DFT results

Al₂GaP₂Sb (I-4m2, #119), at 2 GPa by PBEsol → calculated band gap 0.84 eV
ZrIn₂ZnN₄ (I-4, #82) by PBEsol0 → elastic constant C33 191.7 GPa, elastic constant C44 79.45 GPa, ν_VRH 0.346, longitudinal sound speed in the polycrystalline material 5.965 km s⁻¹, polycrystalline shear wave velocity 2.892 km s⁻¹, Debye temperature ΘD from the average sound velocity 399.4 K